Simulation summary

crystal; space group; system; functional; remark; result
H/Si(001)-(2×1); -; reaction SiH3(g) + H* → SiH4(g) (abstraction by a radical) at a surface Ge atom next to Si, in-plane supercell area 2.36 nm²; r2SCAN+rVV10; -; zero-point correction to the reaction energy (from the separated reactants to the separated products) 0.07 eV
amorphous mixed oxide of indium, gallium and zinc in the atomic proportions 4:2:3; -; O atom (bonded to 2 In, 1 Ga and 1 Zn at 1.87 to 2.38 Å), defect-free quenched configuration #2; r2SCAN with semicore states; "such values missed their lab check; a learned potential made the glass"; quadrupole coupling C_Q of ¹⁷O -2.46 MHz
amorphous mixed oxide of indium, gallium and zinc in the atomic proportions 2:1:2; -; Ga atom (bonded to 4 O at 1.78 to 1.86 Å), defect-free quenched configuration #4; r2SCAN with semicore states; "such values missed their lab check; a learned potential made the glass"; quadrupole coupling C_Q of ⁷¹Ga -17.1 MHz
two-atom system of uncharged H and Sn in free space; -; lowest state found, E(AB) − E(A) − E(B); scalar-relativistic Hartree-Fock; not checked against measurements; "interaction energy (0.25 Å apart) 661.9 eV; interaction energy (0.3 Å apart) 448.9 eV; interaction energy (0.35 Å apart) 311.1 eV; interaction energy (0.4 Å apart) 219.9 eV; interaction energy (0.45 Å apart) 158.9 eV; interaction energy (0.5 Å apart) 117.3 eV"
cubic In2O3; -; substitutional H on the O site (HO), defect charge of +1; DFT-HSE06; rough, as an atom is too loosely held to be harmonic; "stretching force constant between H and In (the nearest In) 0.8 eV/Å²; stretching force constant between H and In (the 2nd nearest In) -0.3 eV/Å²; stretching force constant between H and In (the 3rd nearest In) -0.5 eV/Å²; stretching force constant between H and In (the 4th nearest In) -0.9 eV/Å²"
I-covered Ag(111) at a coverage of 4.6 I atoms/nm², starting from the clean surface; -; removal of one surface atom as Ag(g), 0.86 nm² slab cell; rev-vdW-DF2//r2SCAN+rVV10; "not checked against measurements; an upper bound"; removal energy (at the easiest site found, with any ligands taken from the surface) 3.10 eV
N dangling bond (backed by two Si and one Ga) near the interface of Si3N4 on the polar faces of Al0.25Ga0.75N; -; 1.1 Å into the amorphous Si3N4 from interface 1, the metal face, (0001), of Al0.25Ga0.75N against Si3N4, total charge 0, reaction: N-H + H′2 → N-H′ + HH′; r2SCAN+rVV10; "one path at one site in one model; an end point may not be fully relaxed; more than one step, with one saddle converged; not checked against measurements"; reverse barrier 1.82 eV
Hf(NEt2)4 adsorbed on bare Mo(110); -; 0.65 intact molecules per nm²; rev-vdW-DF2; -; shortest bond from adsorbate N to surface Mo 2.32 Å
amorphous In-Ga oxide (In:Ga = 3:1); -; "O atom (bonded to 2 In and 1 Ga; 2.40 Å from the defect) at interstitial H (charge -1; as H on metal; nearest metals In at 1.8 Å, In at 2.0 Å, Ga at 2.8 Å, In at 3.0 Å and Ga at 3.1 Å)"; HSE06 on r2SCAN geometries; "such values missed their lab check; a learned potential made the glass; usually not the lowest form at this charge"; quadrupole coupling C_Q of ¹⁷O -3.65 MHz
solid B3N3H12 (SMILES [BH2-]1[NH2+][BH2-][NH2+][BH2-][NH2+]1); -; molecular crystal, space group Pbcm, 4 formula units per primitive cell; r2SCAN+rVV10//rev-vdW-DF2; the same calculation in rev-vdW-DF2 missed its lab check on differences between like compounds; "static sublimation energy (no vibrations) 122.9 kJ/mol; sublimation enthalpy at 298 K 118.3 kJ/mol"
a-HfO2 (6.7 OH/nm²); -; "(cyclopentadienyl)trimethoxohafnium adsorbed on a full inhibitor layer of bis(dimethylamino)dimethylsilane (bound by SiMe2(NMe2)2 + H* → SiC4H12N* + C2H7N; 1.7 per nm²), less one molecule per cell,, cell footprint 1.19 nm², gas pressure set to 10 Pa"; transition-state theory on HSE06-D3(BJ)//r2SCAN+rVV10; "not checked against measurements; one patch of a glass that a learned potential made; with estimated vibrations"; log10 of the equilibrium fractional coverage by the intact molecule, ignoring reactions (250 °C) -1.2
CuAl; C2/m; off-center F on Al's site, the 4i Al site whose nearest neighbor is Cu at 2.50 Å, cell with β = 125°; PBEsol + defect scattering theory; not checked against measurements; residual resistivity in the dilute limit (averaged over directions) 13.7 μΩ cm per at.%
the gas-phase dissociative electron attachment e⁻ + Ga(OMe) → Ga + OCH3⁻; -; -; r2SCAN-D4//ωB97X-D3(BJ); not checked against measurements; thermochemical threshold energy at 0 K 2.56 eV
GaN; P63mc; wurtzite-type, shear along [1-100] on (0001) superimposed on a constant 4 GPa hydrostatic pressure, other stresses relaxed, stress and strain excluding the hydrostatic preload; DFT-r2SCAN; -; "shortest Ga-N distance (among the unstrained crystal's neighbours, at the highest stress) 1.89 Å; longest Ga-N distance (among the unstrained crystal's neighbours, at the highest stress) 2.07 Å"
heavily aluminum-doped SiGe (F-43m, 1.5×10²¹ dopant atoms/cm³ on 6.25% of the germanium sites); -; non-SOC calculation, ordered alloy host at its undoped r2SCAN lattice constants, periodic neutral impurity array; TASK on r2SCAN geometries; not checked against measurements; dopant scattering potential for holes (rms matrix element times cell volume, between states 0.80 Å⁻¹ apart and 0.36 eV from the band edge) 91 eV Å³
reaction Al(CH3)3I* + Cu* → Al(CH3)2I* + Cu(CH3)* on Al-terminated θ-CuAl2(001); -; -; harmonic transition-state theory on rev-vdW-DF2; "this method missed its lab check on barriers; only an estimate, as no saddle converged"; log10 of the backward rate constant in s⁻¹ (300 °C, per site at unit coverages) 0.5
fifth intermediate in the aqueous cleavage of the Si-N bond of Si(NH2)2F-NHSiH3 (a cluster model of silicon nitride) by acid hydrolysis with H3O⁺; -; "3 further explicit waters, etchant at 1 mol/L, associative path; at this point: adduct"; ωB97M-V/SMD//B3LYP-D4; -; "Si-N Wiberg bond order (bond to the leaving group) 0.45; intrinsic atomic orbital charge on the central Si 1.82 e; intrinsic atomic orbital charge on the leaving N -0.93 e"
SiO2 on 4H-SiC(1-100); -; "Si atom (bonded to 4 O at 1.61 to 1.62 Å; 4.6 Å into the amorphous SiO2 from the interface) in a stack"; DFT-HSE06; one small model of the interface; intrinsic-atomic-orbital (IAO) charge of Si (ground state) 1.84 e
Σ3 [1-10] (55-7)/(-1-13) asymmetrical tilt grain boundary in diamond-structure silicon; -; -; DFT-PBEsol; "not checked against measurements; a lower structure may exist; may not be converged; the boundary was relaxed in a higher electronic state"; work of separation 2.33 J/m²
low-density a-InGaZnO4 (ρ = 4.75 g/cm³); -; "O atom (bonded to 2 In, 1 Ga and 1 Zn; 2.86 Å from the defect) at an O vacancy holding one H (charge +1; as H on metal; the missing O was bonded to 2 In and 1 Ga; nearest metals Ga at 1.8 Å, In at 2.3 Å, In at 2.4 Å, Ga at 3.3 Å and Zn at 3.4 Å)"; DFT-r2SCAN; "not checked against measurements; a learned potential made the glass; without the cell's charged background, about 0.2 eV higher per unit of positive charge; with the core hole its sign may differ"; "initial-state O 1s binding-energy shift (relative to its element's mean in the defect-free film) 0.69 eV; initial-state O 1s binding-energy shift (relative to the same atom without the defect) 0.08 eV"
interstitial S inside the layer in free-standing monolayer 1T-ZrS2; -; -; dielectric-dependent range-separated hybrid r2SCAN; a further charge may be stable; only stable charge 0.00 e
gaseous Ir(CO)(CNMe)⁻; -; singlet, anion of: carbonyl(methyl isocyanide)iridium; ωB97X-D3(BJ); -; "shortest Ir-C distance (center to ligand) 1.815 Å; longest Ir-C distance (center to ligand) 1.831 Å; C-Ir-C angle 125 degrees"
Al at the Ru(0001)/bcc Ta(110) coincidence interface; -; interfacial solute density of one atom per 0.76 nm², 6:5 surface cells in coincidence at 19.5°, tantalum layer strained by 0.2% and -1.8%; DFT-r2SCAN; "not checked against measurements; an idealized interface, with no sites tried inside the Ta; the conductor would break within itself first"; free-surface segregation energy from a substitutional site in bulk Ru (negative if bound) (solute on the Ru fracture surface) -1.05 eV
hydrogen-free a-SiOC containing 9 at.% carbon (Si42C10O64 cell); -; reaction Si-O + HF → Si-F + H-O of one molecule with one Si-O bond, for one 1.67 Å Si–O bond chosen for its low-energy transition state, attacked Si coordinated by 4 O, leaving O by 2 Si, Si–O–Si angle 133°; rev-vdW-DF2 on r2SCAN+rVV10 geometries; "the same calculation in r2SCAN+rVV10 missed its lab check on reaction energies; the glass is a bond-switching model"; reaction energy (from the free gas and the empty glass, negative if favourable) -1.38 eV
4H-SiC; -; substitutional Cr on the C site (CrC), 4H structure, Cr relaxed from the quasi-cubic C site to an interstitial-like position next to the vacancy, defect charge +1, 3 unpaired spins, no electron-phonon scattering, defect density 1e20 cm^-3, orientationally averaged; PBEsol (partly with r2SCAN force constants) + T-matrix and Boltzmann transport; "the same calculation in r2SCAN missed its lab check on dopants that give free carriers; the defect's scattering is probably a little low; leaves out scattering by the defect's spin or reorientation; from a small supercell, whose images affect the defect strongly"; "lattice thermal conductivity at 300 K (free paths limited by boundaries to 20 nm) 21.1 W/(m K); lattice thermal conductivity at 300 K (free paths limited by boundaries to 100 nm) 39.2 W/(m K); lattice thermal conductivity at 300 K (free paths limited by boundaries to 1000 nm) 62.2 W/(m K)"
the reaction CCHCHC* → CCHCC* + H* on Co(0001); -; -; harmonic transition-state theory on r2SCAN+rVV10//rev-vdW-DF2; "the same calculation in rev-vdW-DF2 missed its lab check on barriers; its magnetic state may differ from rev-vdW-DF2's"; "log10 of the forward rate constant in s⁻¹ (200 °C) 1.8; log10 of the forward rate constant in s⁻¹ (300 °C) 3.8; log10 of the forward rate constant in s⁻¹ (400 °C) 5.2; log10 of the backward rate constant in s⁻¹ (300 °C, per site at unit coverages) 2.5"
two-atom system of uncharged Zn and Hf in free space; -; lowest-lying state found, unrestricted orbitals; scalar-relativistic r2SCAN; -; "net number of unpaired spins (0.4 Å apart) 2; net number of unpaired spins (0.45 Å apart) 2; net number of unpaired spins (0.5 Å apart) 2; net number of unpaired spins (0.6 Å apart) 4; net number of unpaired spins (0.7 Å apart) 4; net number of unpaired spins (0.8 Å apart) 4"
gas-phase oxidative-addition pathway from Ru(CO)3 + NH3 to RuH(NH2)(CO)3; -; -; transition-state theory with Eckart tunneling on PW6B95-D3(BJ)//ωB97X-D3(BJ); "the same calculation in ωB97M-V missed its lab check on rates; overstated, as the saddle lies below the reactants; may be far slower at low pressure"; "log10 of the rate constant in cm³ molecule⁻¹ s⁻¹ (100 °C, high-pressure limit) -11.6; log10 of the rate constant in cm³ molecule⁻¹ s⁻¹ (200 °C, high-pressure limit) -12.1; log10 of the rate constant in cm³ molecule⁻¹ s⁻¹ (300 °C, high-pressure limit) -12.3; log10 of the rate constant in cm³ molecule⁻¹ s⁻¹ (400 °C, high-pressure limit) -12.5"
gaseous Cr(acac)3⁻; -; quintet, anion of: tris(acetylacetonato)chromium; ωB97M-V//ωB97X-D3(BJ); "the triplet is spin-contaminated, so the true gap may differ much; a ground state's spin is unsure"; electronic energy of the triplet relative to the quintet 0.10 eV
gaseous ZrCpH2⁻; -; triplet, anion of: (cyclopentadienyl)dihydridozirconium; ωB97X-D3(BJ); -; Hirshfeld spin population on each lone H on the central Zr 0.02
the gas-phase dissociative electron attachment e⁻ + InMe(SiH3) → In(SiH3) + CH3⁻; -; -; PBE0-D3(BJ)//ωB97X-D3(BJ); not checked against measurements; thermochemical threshold energy at 0 K 1.34 eV
amorphous In-Ga-Zn oxide (In:Ga:Zn = 2:1:1); -; "O atom (neighbours Ga at 1.89 Å (which has 4 O), In at 2.07 Å (4 O), In at 2.30 Å (6 O); 2.07 Å from the defect) at an O vacancy (charge +2; the missing O was bonded to 4 In; nearest metals In at 2.1 Å, In at 2.2 Å, In at 2.6 Å, In at 2.9 Å and In at 3.5 Å)"; DFT-r2SCAN; "not checked against measurements; a learned potential made the glass; without the cell's charged background, about 0.2 eV higher per unit of positive charge; with the core hole its sign may differ"; "initial-state O 1s binding-energy shift (relative to its element's mean in the defect-free film) 0.52 eV; initial-state O 1s binding-energy shift (relative to the same atom without the defect) 0.53 eV"